Computed values

a single F adatom on Au(111) / r2SCAN+rVV10 / d_min(adatom–Au) at the lowest-energy adsorption site 2.34 angstrom / elevation above the unadsorbed surface's outermost atom at the energetically lowest site 1.40 angstrom / q_Bader at the most stable adsorption site -0.66 e / unsigned Hirshfeld spin moment of the adatom in its ground-state adsorption site 0.00 μ_B / E(hcp) − E(fcc) 0.085 eV